First-principles data

P63/mmc Nb2AlC(0001) on P4/nmm PrOCl(001) by r2SCAN+rVV10 (remark: this method failed a lab check: work of separation) -> work per unit area to separate the interface into two free surfaces 1.04 J/m²
Fm-3m KCl(100) on F-43m CdSe(100) by r2SCAN+rVV10 -> work per unit area to separate the interface into two free surfaces 0.373 J/m², minimum atom–atom distance between film and substrate 2.79 Å, interface dipole potential step ΔV -1.21 eV
Mo₂C(101) [Pbcn] on Cu(111) [Fm3̄m], fit 4 by r2SCAN+rVV10 -> work per unit area to separate the interface into two free surfaces 3.49 J/m², minimum atom–atom distance between film and substrate 1.96 Å, contact potential -0.817 eV
Cu(111) on ZrC(001) (rock salt structure) by r2SCAN+rVV10 -> reversible work per unit area to separate the interface into two free surfaces 2.39 J/m², work of adhesion Wad (at most 2γ_metal) 2.39 J/m², contact angle 73.2 degrees, equilibrium interface separation deq 2.10 Å
ZnO(101̄0) [P6₃mc] on RbAlF₄(100) [P4/mbm] by r2SCAN+rVV10 -> work per unit area to separate the interface into two free surfaces 0.869 J/m², minimum atom–atom distance between film and substrate 1.90 Å, interface dipole potential step ΔV -0.157 eV
Im-3m Na(100) on Pm-3m YMg(100) by r2SCAN+rVV10 -> work per unit area to separate the interface into two free surfaces 0.814 J/m², minimum atom–atom distance between film and substrate 3.55 Å, contact potential -0.331 eV
V(100) [Im3̄m] on CaMg₂N₂(0001) [P3̄m1] by r2SCAN+rVV10 (remark: this method failed a lab check: work of separation) -> work per unit area to separate the interface into two free surfaces 1.92 J/m²
InP(110) [F4̄3m] on K₂Te(110) [Fm3̄m] by r2SCAN+rVV10 -> work per unit area to separate the interface into two free surfaces 0.575 J/m², minimum atom–atom distance between film and substrate 2.96 Å, interface dipole potential step ΔV 1.81 eV